Simulation summary

Task: estimate the r²SCAN result for a scandium-for-silicon substitution (Sc(Si)) in HfSiO₄ (#141) (remark: this charge state isn't settled).
Answer: scandium Bader net charge at a total defect charge of +3 2.02 e, scandium Bader net charge at a total defect charge of +2 2.04 e and scandium Bader net charge at a total defect charge of -1 2.00 e

Q: What does r2SCAN+rVV10 give for a top Sc atom (originally bonded to 5 F) carrying 1 en (en = ethylenediamine) on ScF3(100) at its fivefold site (1.62 nm² cell) (remark: includes a rearrangement of the surface)?
A: The Bader partial charge on the scandium atom is 2.24 e, the sum of the Bader charges of the ligands is 0.19 e, the outward shift of the Sc atom is 0.30 Å, the bond length from the Sc atom to its nearest bonded surface atom is 2.06 Å and the CN of Sc to the surface (remaining bonds, excluding ligands) is 5.

Q: What does r2SCAN+rVV10 give for a scandium-for-cadmium substitution (Sc(Cd)) in ordered Mg₀.₇₅Cd₀.₂₅Te (#215) (ordered alloy)?
A: The scandium Bader net charge at a total defect charge of +1 is 1.72 e.